Simulation summary

Ni3AuInBi (No. 156)
functional: AM05
density of electronic states g(E) within roughly 0.2 eV on either side of the Fermi level: 0.471 states/eV per atom